Simulation summary

We ran HSE06 hybrid DFT on the complex formed by a Hf atom occupying a Ga lattice site and a N atom occupying an O lattice site in beta-Ga2O3 [C2/m] (in its lowest form at each charge) (remark: the pair may not be bound; not checked against measurements) and found that its ΔE_form at ε_vol = -1.5% (hydrostatic), q = +2, E_F at VBM is 186 meV, its ΔE_form at ε_vol = +1.5% (hydrostatic), q = +2, E_F at VBM is -184 meV, its E_form(ε_biax = -2%) − E_form(ε_biax = 0), (001) plane, q = +2, E_F = E_V is 700 meV, its E_form(ε_biax = +2%) − E_form(ε_biax = 0), (001) plane, q = +2, E_F = E_V is -464 meV, its change in defect formation energy at -1% strain under uniaxial stress along [100], charge state +2, Fermi level at the VBM is 134 meV and its change in defect formation energy at +1% strain under uniaxial stress along [100], charge state +2, Fermi level at the VBM is -126 meV.

When the complex formed by an Y atom occupying a Hf lattice site and an O vacancy defect in baddeleyite-type HfO2 (in its lowest form at each charge) is calculated with HSE06 hybrid DFT (remark: the supercell may bias an open shell's anisotropy; not checked against measurements), the ΔE^f (q = 0, hydrostatic, ΔV/V_0 = -1.5%) is 79 meV, the ΔE^f (q = 0, hydrostatic, ΔV/V_0 = +1.5%) is -80 meV, the change in defect formation energy at -2% biaxial strain in the (001) plane for charge state 0 is 85 meV, the change in defect formation energy at +2% biaxial strain in the (001) plane for charge state 0 is -136 meV, the ΔE^f (q = 0, σ ∥ [100], ε = -1%) is 29 meV and the ΔE^f (q = 0, σ ∥ [100], ε = +1%) is -33 meV.

When C on O's site next to Ti on Zr's site in monoclinic ZrO2 [P21/c] (in its lowest form at each charge) is calculated with HSE06 hybrid DFT (remark: not checked against measurements), the ΔE_form at ε_vol = -1.5% (hydrostatic), q = -2, E_F at VBM is 64 meV, the ΔE_form at ε_vol = +1.5% (hydrostatic), q = -2, E_F at VBM is -32 meV, the E_form(ε_biax = -2%) − E_form(ε_biax = 0), (001) plane, q = -2, E_F = E_V is 218 meV, the E_form(ε_biax = +2%) − E_form(ε_biax = 0), (001) plane, q = -2, E_F = E_V is -135 meV, the change in defect formation energy at -1% strain under uniaxial stress along [100], charge state -2, Fermi level at the VBM is 90 meV and the change in defect formation energy at +1% strain under uniaxial stress along [100], charge state -2, Fermi level at the VBM is -82 meV.

We ran HSE06 hybrid DFT on the complex formed by an Al atom occupying a Si lattice site and Na at an interstitial site in α-quartz SiO2 (in its lowest form at each charge) (remark: the supercell may bias an open shell's anisotropy; not checked against measurements) and found that its ΔE_form at ε_vol = -1.5% (hydrostatic), q = +1, E_F at VBM is 76 meV, its ΔE_form at ε_vol = +1.5% (hydrostatic), q = +1, E_F at VBM is -69 meV, its E_form(ε_biax = -2%) − E_form(ε_biax = 0), (001) plane, q = +1, E_F = E_V is 239 meV, its E_form(ε_biax = +2%) − E_form(ε_biax = 0), (001) plane, q = +1, E_F = E_V is -217 meV, its strain-induced shift in formation energy for the lowest-energy defect orientation, uniaxial stress along [100], -1% strain, q = +1, E_F = E_VBM is 4 meV and its strain-induced shift in formation energy for the lowest-energy defect orientation, uniaxial stress along [100], +1% strain, q = +1, E_F = E_VBM is -75 meV.

When the complex formed by substitutional Al and substitutional As in α-Ge (in its lowest form at each charge) is calculated with HSE06 hybrid DFT, the ΔE^f (q = 0, hydrostatic, ΔV/V_0 = -1.5%) is 18 meV, the ΔE^f (q = 0, hydrostatic, ΔV/V_0 = +1.5%) is -18 meV, the ΔE_f at -2% biaxial strain in the (001) plane, lowest-energy defect orientation, q = 0 is 26 meV, the ΔE_f at +2% biaxial strain in the (001) plane, lowest-energy defect orientation, q = 0 is -35 meV, the strain-induced shift in formation energy for the lowest-energy defect orientation, uniaxial stress along [110], -1% strain, q = 0 is 5 meV and the strain-induced shift in formation energy for the lowest-energy defect orientation, uniaxial stress along [110], +1% strain, q = 0 is -10 meV.